First-principles data

crystal & symmetry & case & theory & remark & result \\
\hline
reaction of OH⁻ with Ge(OGeH3)(GeH3)2-GeH3 in water breaking the Ge-Ge bond (cluster model of Ge under native GeOx) & - & 3 more waters included explicitly, 1 mol dm⁻³ etchant, proceeds directly with no adduct & ωB97M-V/C-PCM//B3LYP-D4 & this method missed its lab check; no saddle was found, so a constrained structure stands in for it & Gibbs energy of the first transition state relative to the separated reactants (Ge-O forms and Ge-Ge breaks, 25 °C) 70.4 kJ/mol \\
monoclinic zirconium(IV) oxide & P2_1/c, No. 14 & Au_{Zr} center, charge +2, spin 1/2, about C1 symmetry, nucleus: O with 3 Zr at 2.07 to 2.13 Å, 2.66 Å from the atom with the most spin & DD-PBE0 on HSE06 geometries & - & isotropic ¹⁷O hyperfine coupling a -8.92 MHz; axial ¹⁷O hyperfine coupling b (A∥ = a + 2b) -12.8 MHz; net spin on the atom (in its Voronoi cell) 0.075 electrons \\
cubic diamond (carbon) & - & Ca_{C} center, defect charge +2, spin moment 2 μB, concentration 1·10²⁰ cm⁻³, neglecting scattering by free electrons and holes & r2SCAN + T-matrix and Boltzmann transport & this method missed its lab check on dopants that give free carriers; leaves out scattering by the defect's spin or reorientation; may not be converged in the phonon mesh; rough, as its spin state depends on the k-points & reduction of the lattice thermal conductivity at 300 K 80 %; added thermal resistivity at 300 K 1.7 m K/kW \\
the reaction Mo(cyclo[C(CHCH3)CHCHCHCHCH])(PhEt)* → Mo(PhEt)* + cyclo[C(CHCH3)CHCHCHCHCH]* on Mo(111) & - & PhEt: ethylbenzene & harmonic transition-state theory on rev-vdW-DF2 & this method missed its lab check on barriers; an adsorbate's ring lies on the surface, and has nearly left its metal; the barrier may be too low, as DFT didn't follow the whole path & log10 of the forward rate constant in s⁻¹ (200 °C) 7.7; log10 of the forward rate constant in s⁻¹ (300 °C) 8.6; log10 of the forward rate constant in s⁻¹ (400 °C) 9.2 \\
amorphous multicomponent oxide with In, Ga and Zn cations in a mole ratio of 1:3:6 & - & Zn atom (with a share of the trapped electrons; neighbours O at 1.90, 2.05 and 2.19 Å; nearest metal Zn at 2.41 Å; 4.21 Å from the defect) at interstitial H (charge -1; as a hydroxyl; nearest metals Zn at 2.6 Å, Zn at 2.6 Å, Zn at 2.6 Å, Ga at 2.6 Å and Zn at 2.8 Å) & r2SCAN & not checked against measurements; a learned potential made the glass; it may ionize in a larger cell; metals trap two of the electrons, and in HSE06 such forms are almost never as stable as charge +1; includes a lasting rearrangement of the glass; without the cell's charged background, about 0.2 eV higher per unit of positive charge; with the core hole its sign may differ & initial-state Zn 1s binding-energy shift (relative to its element's mean in the defect-free film) 0.55 eV; initial-state Zn 1s binding-energy shift (relative to the same atom without the defect) 0.44 eV \\
slab model of the orthorhombic Pbcn Hf0.5Zr0.5O2 (010) surface (free-standing, 6 cation layers) & - & indexed using lattice parameters 4.9, 5.7 and 5.2 Å, alternating planes of hafnium and zirconium, uptake of 1 H2O per 26 Å² cell on each face & PBEsol on r2SCAN+rVV10 geometries & not checked against measurements; it may have no barrier to the lower form; sensitive to the arrangement of H; only metastable & magnitude of the difference between its faces' vacuum levels 0.50 eV \\
amorphous In-Ga-Zn oxide (In:Ga:Zn = 2:1:3) & - & O atom (of a hydroxyl; neighbours Ga at 1.98 Å (which has 4 O), Zn at 2.25 Å (5 O), In at 2.29 Å (6 O); H at 0.975 Å; 0.97 Å from the defect) at interstitial H (charge +1; as a hydroxyl; nearest metals Ga at 2.4 Å, Zn at 2.6 Å, Zn at 2.7 Å, In at 2.7 Å and Ga at 3.0 Å), 1 eV broadening, energy scale calibrated to ZnO's measured peak & LAK with a full core hole on r2SCAN geometries & such values missed their lab check; a learned potential made the glass & onset of the O K-edge absorption (where the cross-section reaches 0.25 Mb) 533.76 eV; centroid of the O K-edge absorption (over 528 to 548 eV) 539.11 eV; peak energy of the O K-edge absorption (1st of 2 peaks) 535.9 eV; peak energy of the O K-edge absorption (2nd of 2 peaks) 538.8 eV \\
gaseous AlH3(thf) & - & name: trihydrido(tetrahydrofuran)aluminium & binary-encounter-Bethe (BEB) theory on G0W0 levels//ωB97X-D3(BJ) & not checked against measurements & electron energy at the peak of the ionization cross section 71 eV \\
F-terminated Si(100)-(2×1) (one F per dimer atom) & - & Zr atom (bonded to 3 N and 5 C, and to F of the surface) of intact adsorbed ZrCp(NMe2)3, adsorbed at a surface density of 0.85 × 10¹⁴ per cm² & r2SCAN+rVV10 & at best metastable, as a reacted form is lower & shortest bond length Zr-N 2.06 Å; longest bond length Zr-N 2.39 Å; shortest bond length Zr-C 2.50 Å; longest bond length Zr-C 2.58 Å; bond length Zr-F (to the surface) 2.29 Å; height above the adsorbate-free surface's top heavy atom 2.2 Å \\
β-trisilicon tetranitride & P6_3/m, No. 176 & Hf_{Si}–O_{N} complex, charge 0, spin 1/2, on the N site with 3 Si at a mean 1.73 Å, about Cs symmetry, nucleus: Si with 1 O at 1.70 Å and 3 N at 1.70 to 1.71 Å, 3.29 Å from the atom with the most spin & HSE06 & this charge is never the stable one; the isotropic part lacks core polarization & isotropic ²⁹Si hyperfine coupling a -10.5 MHz; axial ²⁹Si hyperfine coupling b (A∥ = a + 2b) -0.92 MHz \\
bare Rh(111) & - & surface Rh atom (bonded to 9 Rh, and to N of the adsorbate; 0.1 Å above the adsorbate-free surface's top heavy atom) beside intact adsorbed HNEt2, coverage 1.01 per nm² & RPBE ΔSCF on r2SCAN+rVV10 geometries & its lab check passed, but had no case like this & core-level Rh 3d5/2 binding energy (from the Fermi level, calibrated to one measured line) 307.11 eV; core-level Rh 3d5/2 binding-energy shift (relative to the substrate's own line) -0.11 eV \\
tetragonal BaTiO3 & P4mm & Ir on Ti's site, with the pure elements as reservoirs & rev-vdW-DF2 with HSE06 band edges & the perfect host is probably unstable at 0 K; not checked against measurements & formation energy with Fermi level in mid gap 7.64 eV; most stable charge with Fermi level in mid gap 0.00 e \\
gas-phase reaction ReF6 + N2H4 → Re(NH2NH)F5 + HF & - & - & PBE0-D3(BJ)//ωB97X-D3(BJ) & the same calculation in ωB97M-V missed its lab check on activation energies; strong spin-orbit coupling is left out & activation enthalpy at 298 K (from separated reactants, doublet path) 3.9 kJ/mol \\
tetragonal lead(II) titanate & P4mm, No. 99 & Ru_{i} center & HSE06 & a lower state may be missing; this method missed its lab check on levels & emission width at 300 K (electron capture at charge +2) 0.45 eV \\
amorphous Ga-Zn oxide (Ga:Zn = 1:5) & - & Zn atom (bonded to 4 O at 1.91 to 2.17 Å), defect-free, quenched sample 7 & HSE06 on r2SCAN geometries & such values missed their lab check; a learned potential made the glass & quadrupole coupling C_Q of ⁶⁷Zn 28.9 MHz \\
interstitial La in borosilicate glass at 4 B : 15 Si & - & in the +1 charge state, mean over the most stable site of each cell & r2SCAN & the glass is a bond-switching model & Bader charge of La 2.24 e; net spin moment 0.0 μB \\
YAG (yttrium aluminium garnet) & Ia-3d, No. 230 & Ce_{Al} center, at the 16a Wyckoff position with 6 O nearest neighbours, average distance 1.92 Å & HSE06 & less sure for a partly filled d or f shell; a charge may not be stable; the carriers may be the host's own; the host's gap may be too narrow; not checked against measurements & transition level above valence band (0/-1) 6.18 eV; transition level below conduction band (0/-1) 0.10 eV \\
hexagonal lanthanum sesquioxide & P-3m1, No. 164 & Y_{La} center, charge +1, spin 1/2, about C1 symmetry, nucleus: O with 1 Y at 2.26 Å and 3 La at 2.38 to 2.49 Å, 3.01 Å from the atom with the most spin & HSE06 & - & net p spin on the atom (in its PAW sphere) 0.029 electrons \\
rutile germanium(IV) oxide & P4_2/mnm, No. 136 & B_{i} center, net charge +3 e & r2SCAN & - & on-site force constant of B (softest direction) 24.4 eV/Å²; on-site force constant of B (intermediate direction) 32.7 eV/Å²; on-site force constant of B (stiffest direction) 32.7 eV/Å² \\
initially unpassivated tungsten (110) surface with nitrogen adsorbed to an areal density of 7.1 atoms/nm² & - & reaction NH3(g) → N(surface) + 3/2 H2(g), in-plane supercell area: 0.85 nm2 & rev-vdW-DF2//r2SCAN+rVV10 & r2SCAN+rVV10 missed its lab check & mean reaction energy (from zero up to this coverage) -1.01 eV \\
amorphous multicomponent oxide with In, Ga and Zn cations in a mole ratio of 4:1:1 & - & nearest metal to an H on metal at interstitial H (charge -1) & HSE06 on r2SCAN geometries & such values missed their lab check, which had only other elements; a learned potential made the glass; some sites aren't minima in HSE06; some sites include a lasting rearrangement of the glass; most sites probably have a lower form & size of the quadrupole coupling C_Q of ¹¹⁵In (mean over 15 sites where that is In) 267 MHz; size of the quadrupole coupling C_Q of ¹¹⁵In (lowest of 15 sites where that is In) 176 MHz; size of the quadrupole coupling C_Q of ¹¹⁵In (highest of 15 sites where that is In) 397 MHz; scatter (1σ) of the size of the quadrupole coupling C_Q of ¹¹⁵In (over 15 sites where that is In) 69 MHz; size of the quadrupole coupling C_Q of ¹¹⁵In (mean over the 9 sites where it's bonded to 4 O and 1 H) 251 MHz \\
amorphous HfO2 surface model (OH coverage = 6.7 nm⁻²) & - & band of the O-H stretch of OH bonded to two Hf (the lower in wavenumber of 2 such; one mode per cell) at the reacting site before the step O-H* + O-HfCl3* → (O)2HfCl2* + HCl (earlier: HfCl4 binds at O-H and loses Cl as HCl), slab model with a cell area of 1.2 nm² & rev-vdW-DF2 & not checked against measurements; one small patch, and a learned potential made the glass & infrared intensity (per cell, field normal to the surface) 3.2 km/mol \\
transfer of one hydrogen atom from HCOOH* to the surface, leaving COOH*, on Ir(211) initially covered with 1.6 EtCp groups/nm² & - & periodic surface cell of 1.82 square nanometres & RPBE//rev-vdW-DF2 & any barrier to entering the layer is left out & energy of the transition state relative to the gas-phase reactant 0.00 eV \\
GaN(10-10), with one NH2 on each top Ga and one H on each top N & - & band of the N-H stretch of weakly hydrogen-bonded NH bonded to Ga and Si (one mode per cell) at the reacting site after the step N-H* + SiMe3(NMe2) → N-SiMe3* + HNMe2, 1.0 nm² cell & r2SCAN+rVV10 & the product may have lower forms & harmonic wavenumber 3413 cm-1; harmonic wavenumber with D in place of H 2492 cm-1 \\